First-principles data

Q: What does r2SCAN give for a (10-10) slab of hexagonal Y$_2$MnRu$_3$ (space group P6$_3$/mmc)?
A: The work function is 3.1 eV.

Task: estimate the r2SCAN result for a (110) slab of tetragonal Ti$_4$VGe$_3$ (space group I4/mcm).
Answer: work function 4.5 eV

Q: What does r2SCAN give for a (22-43) slab of rhombohedral V$_8$Co (space group R-3)?
A: The work function is 3.7 eV.

Task: estimate the r2SCAN result for a (210) slab of tetragonal CaAg$_9$Al$_2$ (space group I4$_1$/amd).
Answer: work function 4.2 eV